Q: What does ωB97M(2)//PBE0-D3(BJ) give for the gas-phase reaction [Sr(NH2)2]2 → 2 Sr(NH2)2 (remark: not checked against measurements)?
A: The dissociation enthalpy at 298 K is 291.8 kJ/mol.

Task: estimate the DD-PBE0 on HSE06 geometries result for the V_O–V_Zr pair in HZO (HfZrO4) in Pc, No. 7 (polar orthorhombic phase, Hf and Zr in alternate (001) planes, charge -1, spin 1/2, on the O site with 1 Hf and 2 Zr at a mean 2.11 Å, about C1 symmetry, nucleus: Zr with 7 O at 2.07 to 2.27 Å, 3.79 Å from the atom with the most spin) (remark: this charge is never the stable one; the isotropic part is numerically unsure by about 3 MHz; the isotropic part lacks core polarization).
Answer: isotropic ⁹¹Zr hyperfine coupling a 3.65 MHz